First-principles data

compound, space group, system, method, remark, result
gaseous InCp3, -, name: tris(cyclopentadienyl)indium, binary-encounter-Bethe (BEB) theory on Hartree-Fock orbitals with an ωB97M-V threshold, not checked against measurements, total electron-impact ionization cross section at 70 eV 36.7 Å²; total electron-impact ionization cross section at 100 eV 35.6 Å²; total electron-impact ionization cross section at 200 eV 28.3 Å²; total electron-impact ionization cross section at 500 eV 16.7 Å²; total electron-impact ionization cross section at 1000 eV 10.1 Å²
InGaZnO4, P2/m, "W on In's site next to Zn on Ga's site, Ga and Zn ordered in rows, charge +1, spin 1/2, on the In site with 6 O at a mean 2.19 Å, about C1 symmetry, nucleus: Ga with 5 O at 1.84 to 2.12 Å, 3.63 Å from the atom with the most spin", DD-PBE0 on HSE06 geometries, -, quadrupole coupling eQVzz/h of ⁶⁹Ga 29.1 MHz; net spin on the atom (in its Voronoi cell) 0.003 electrons
alpha-quartz GeO2, P3121, "Mg on Ge's site, charge -1, spin 1/2, about C2 symmetry, nucleus: O with 1 Ge at 1.74 Å and 1 Mg at 1.96 Å, with the most spin, mean of 2 alike", HSE06, -, principal ¹⁷O hyperfine value (smallest in size) 36.3 MHz; principal ¹⁷O hyperfine value (middle in size) 37.4 MHz; principal ¹⁷O hyperfine value (largest in size) -189 MHz; core-polarization part of the isotropic ¹⁷O hyperfine coupling 64.4 MHz
amorphous Zr2Al2O7 network, -, "one Kr atom, site of lowest insertion energy in one supercell, nearest atom of the unperturbed glass 1.76 Å from its center, tightest contact Kr–O 2.67 Å", r²SCAN+rVV10, not checked against measurements; a learned potential made the glass; bonds of the glass change, "solution energy (from the free gas, negative if bound) 3.76 eV; zero-point correction to the solution energy 0.03 eV"